Simulation summary

r2SCAN+rVV10 predicts that NiSe2 in P2/m has a calculated band gap of 0.00 eV.
As measured, InCuSe2 (I-42d) has a band gap of 1.02 eV (chalcopyrite, 300 K). HSE06 hybrid DFT predicts that alpha-InCuSe2 has a calculated band gap of 0.78 eV.